Computed values

C24H30Ho2O18P6 [P-1] | r2SCAN+rVV10 | electrons per atom (filled shells, P 3p) 1.3 | band centre from the valence band top (filled shells, P 3p) -6.03 eV | electrons per atom (filled shells, O 2p) 5.0 | band centre from the valence band top (filled shells, O 2p) -3.82 eV
C5H7NO5S [P2_1/c] | r2SCAN+rVV10 | electrons per atom (filled shells, N 2p) 3.3 | band centre from the valence band top (filled shells, N 2p) -6.06 eV | electrons per atom (filled shells, S 3p) 1.4 | band centre from the valence band top (filled shells, S 3p) -6.75 eV
C7H7ClO4 [P-1] | r2SCAN+rVV10 | electrons per atom (filled shells, Cl 3p) 5.1 | band centre from the valence band top (filled shells, Cl 3p) -3.26 eV
NaHgGaBr4 [C2/m] | r2SCAN+rVV10 | electrons per atom (filled shells, Hg 5d) 10 | band centre from the valence band top (filled shells, Hg 5d) -4.29 eV | electrons per atom (filled shells, Ga 4s) 1.0 | band centre from the valence band top (filled shells, Ga 4s) -7.83 eV | electrons per atom (filled shells, Ga 4p) 1.6 | electrons per atom (filled shells, Br 4p) 5.4